Calculated properties

r2SCAN+rVV10 predicts that BaTeS2 (Imm2, #44) has a bulk over shear modulus of 2.35, a longitudinal sound speed of 3.09 km/s, a transverse sound speed of 1.61 km/s, a mean sound speed of 1.80 km/s, a Debye temperature of 172 K and a minimum lattice thermal conductivity of 0.36 W/(m K).

r2SCAN gives Pd2MoO6 (P4_2/mnm, #136) a bulk over shear modulus of 2.83, a longitudinal sound speed of 6.65 km/s, a transverse sound speed of 3.26 km/s, a mean sound speed of 3.66 km/s, a Debye temperature of 488 K and a minimum lattice thermal conductivity of 1.5 W/(m K).

r2SCAN gives TiNbB3 (Cmcm, #63) (remark: metallic, and in good metals electrons carry most of the heat) a bulk over shear modulus of 1.13, a longitudinal sound speed of 9.89 km/s, a transverse sound speed of 6.30 km/s, a mean sound speed of 6.92 km/s, a Debye temperature of 967 K and a minimum lattice thermal conductivity of 2.8 W/(m K).

r2SCAN predicts that MgNiIn4 (I4/mcm) (remark: metallic, and in good metals electrons carry most of the heat) has a bulk over shear modulus of 2.58, a longitudinal sound speed of 3.67 km/s, a transverse sound speed of 1.86 km/s, a mean sound speed of 2.08 km/s, a Debye temperature of 224 K and a minimum lattice thermal conductivity of 0.54 W/(m K).

r2SCAN+U gives NiSbO2 (C222_1, #20) a bulk over shear modulus of 2.06, a longitudinal sound speed of 4.37 km/s, a transverse sound speed of 2.38 km/s, a mean sound speed of 2.65 km/s, a Debye temperature of 328 K and a minimum lattice thermal conductivity of 0.88 W/(m K).

r2SCAN predicts that Sc6PtZn5 (Cmmm, #65) (remark: metallic, and in good metals electrons carry most of the heat) has a bulk over shear modulus of 1.79, a longitudinal sound speed of 5.15 km/s, a transverse sound speed of 2.91 km/s, a mean sound speed of 3.24 km/s, a Debye temperature of 366 K and a minimum lattice thermal conductivity of 0.88 W/(m K).

r2SCAN+rVV10 gives La4SiAsTe2 (P2/m, #10) (remark: metallic, and in good metals electrons carry most of the heat) a bulk over shear modulus of 1.74, a longitudinal sound speed of 4.30 km/s, a transverse sound speed of 2.45 km/s, a mean sound speed of 2.73 km/s, a Debye temperature of 256 K and a minimum lattice thermal conductivity of 0.51 W/(m K).

r2SCAN predicts that Y2GaSi (P2_1/m, #11) (remark: metallic, and in good metals electrons carry most of the heat) has a bulk over shear modulus of 1.33, a longitudinal sound speed of 5.73 km/s, a transverse sound speed of 3.51 km/s, a mean sound speed of 3.88 km/s, a Debye temperature of 407 K and a minimum lattice thermal conductivity of 0.88 W/(m K).

r2SCAN gives ZnBeS2 (P3m1, #156) a bulk over shear modulus of 1.84, a longitudinal sound speed of 6.60 km/s, a transverse sound speed of 3.70 km/s, a mean sound speed of 4.12 km/s, a Debye temperature of 477 K and a minimum lattice thermal conductivity of 1.2 W/(m K).

r2SCAN gives ordered Mg0.5Hg0.5S (Cm, #8) a bulk over shear modulus of 3.33, a longitudinal sound speed of 4.07 km/s, a transverse sound speed of 1.88 km/s, a mean sound speed of 2.12 km/s, a Debye temperature of 218 K and a minimum lattice thermal conductivity of 0.52 W/(m K).

r2SCAN gives CaZr4(PO4)6 (calcium zirconium phosphate) (R-3, #148) a bulk over shear modulus of 2.07, a longitudinal sound speed of 6.96 km/s, a transverse sound speed of 3.77 km/s, a mean sound speed of 4.20 km/s, a Debye temperature of 512 K and a minimum lattice thermal conductivity of 1.3 W/(m K).

r2SCAN predicts that Ba2Mn2P2N (C2/m, #12) (remark: metallic, and in good metals electrons carry most of the heat) has a bulk over shear modulus of 1.53, a longitudinal sound speed of 4.49 km/s, a transverse sound speed of 2.66 km/s, a mean sound speed of 2.94 km/s, a Debye temperature of 316 K and a minimum lattice thermal conductivity of 0.71 W/(m K).